## MnFeSi (No. 189)
r2SCAN results
volume per atom: 12.1 A^3/atom

## Pt₂ZnAl (No. 123)
r2SCAN results
volume per atom: 14.2 A^3/atom

## Ir₄Si₃As₂Te₃ (No. 1)
r2SCAN+rVV10 results
volume per atom: 18.8 A^3/atom

## FeNiB (No. 5)
r2SCAN results
volume per atom: 8.9 A^3/atom

## Cs3Mo5RuSb3Se3 (Amm2)
r2SCAN+rVV10 results
volume per atom: 32.9 A^3/atom

## Y₁₁GaW₁₂O₄₈ (No. 1)
r2SCAN+U results
volume per atom: 12.6 A^3/atom

## Ir2SiS3 (Pc)
r2SCAN+rVV10 results
volume per atom: 15.3 A^3/atom

## GaSbO₄ (No. 113)
r2SCAN+rVV10 results
volume per atom: 10.7 A^3/atom

## IrPt7Si2 (Pmm2)
r2SCAN results
volume per atom: 15.4 A^3/atom

## Li8Ga2As2S3 (P-3m1)
r2SCAN results
volume per atom: 17.0 A^3/atom

## Na2HgF4 (Fd-3m)
r2SCAN+rVV10 results
volume per atom: 14.7 A^3/atom

## IrB (P63/mmc)
r2SCAN results
volume per atom: 10.4 A^3/atom

## Mo₇CuCd₂ (No. 12)
r2SCAN results
volume per atom: 16.4 A^3/atom

## TbGeSe₃ (No. 14)
r2SCAN+D4 results
volume per atom: 23.1 A^3/atom

## YScSe₂ (No. 160)
r2SCAN results
volume per atom: 22.3 A^3/atom

## Mg₃WN₄ (No. 31)
r2SCAN+rVV10 results
volume per atom: 12.8 A^3/atom